{"formula": "amorphous SiO2 after drying, with exposed, strained Si and a free OH coverage of 1.4 per nm²", "case": "reaction [C4H9S]* + Hf(NMe2)4 → NMe2* + [C4H9S]Hf(NMe2)3 (Hf(NMe2)4 = tetrakis(dimethylamido)hafnium) at a full inhibitor layer of butanethiol (bound by BuSH → C4H9S* + H*; 0.7 per nm²), 1.45 nm² periodic slab, gas held at 10 Pa", "xc": "transition-state theory on r2SCAN+rVV10", "remark": "not checked against measurements; an unconfirmed saddle; one patch of a glass that a learned potential made; the separated products may be too high; the slab has a lower form; with estimated vibrations", "log10(r_net / s⁻¹) per site at 150 °C, competing reactions neglected": -7.4, "log10(r_net / s⁻¹) per site at 250 °C, competing reactions neglected": -4.5, "log10(r_net / s⁻¹) per site at 350 °C, competing reactions neglected": -5.0}